Simulation summary

1. SrPd4Sn2 in P4_2/mnm: r²SCAN reflectivity at 450 nm 52 %, reflectivity at 550 nm 56 %, reflectivity at 633 nm 61 %, reflectivity at 650 nm 63 %
2. Sr2MnCrO6 in Fm-3m: r2SCAN+U reflectivity at 450 nm 28 %, reflectivity at 550 nm 24 %, reflectivity at 633 nm 25 %, reflectivity at 650 nm 25 %